{"formula": "As at the Σ19 (116)[1-10] symmetric tilt grain boundary in bcc Mo", "case": "one solute atom per 0.61 nm²", "xc": "RPBE", "remark": "only its sign in r2SCAN was checked against measurements", "Rice-Wang change in the work of separation per solute atom (negative if embrittling) (solute at its most stable site on either fracture surface) [eV]": -1.49}